Computed values

r2SCAN meta-GGA predicts that Ti3GeO8 (C222) (at 300 K) has a lattice thermal conductivity (a) of 13 W/(m K), a lattice thermal conductivity (b) of 8.9 W/(m K) and a lattice thermal conductivity (c) of 13 W/(m K).
r2SCAN meta-GGA gives Lu2Ti2O7 (C2/m) a rms displacement along one axis at 0 K (Lu) of 0.030 Å, a rms displacement along one axis at 0 K (Ti) of 0.039 Å and a rms displacement along one axis at 0 K (O) of 0.060 Å.
r2SCAN meta-GGA gives AlBiNi2Zr2 (I-42d) a mean electronic permittivity of 20.72.
r2SCAN meta-GGA predicts that Cr5Ge3 (I4/mcm) (at 600 K) (remark: metallic, and in good metals electrons carry most of the heat; the lattice part leaves out scattering by electrons, so may be too high) has a lattice thermal conductivity of 1.5 W/(m K), an isotopically pure lattice thermal conductivity of 1.5 W/(m K), a lattice thermal conductivity in 100 nm grains of 1.4 W/(m K), a lattice thermal diffusivity of 0.55 mm²/s, an isochoric heat capacity of 2.77 MJ/(m³ K) and a heat capacity weighted anharmonic linewidth percent of frequency of 6.1.
r2SCAN+SOC predicts that electron carriers in O8SnW2 (P2/c) has a Seebeck coefficient at 300 K (doping 1e+18 per cm³) of -482 μV/K, a Seebeck coefficient at 300 K (doping 1e+19 per cm³) of -287 μV/K, a Seebeck coefficient at 300 K (doping 1e+20 per cm³) of -121 μV/K and a Seebeck coefficient at 300 K (doping 1e+21 per cm³) of -40 μV/K.
r2SCAN+rVV10 predicts that In2Se4Sr (Cccm) (at 600 K) has a cubic forces at classical thermal displacements percent of harmonic of 27, a four phonon percent of heat carrying phonons scattering of 14 and a tunnelling percent of conductivity of 16.
r2SCAN+rVV10 gives O5PdSe2 (C2/c) (at 300 K) a frequency below which heat is carried in 100 nm grains (50%) of 51 cm-1 and a frequency below which heat is carried in 100 nm grains (90%) of 221 cm-1.
r2SCAN+rVV10 gives AlSb (F-43m) a highest phonon frequency of 346 cm-1, a highest longitudinal phonon frequency at gamma of 337 cm-1, a mean phonon frequency of 200 cm-1, a Debye temperature of the mean phonon frequency of 383 K, a widest phonon gap of 136 cm-1 and a zero point energy of 37.1 meV/atom. Experiment gives AlSb (F-43m) a zone-centre LO phonon of 10.2 THz and a Debye temperature of 292 K (zincblende, 300 K).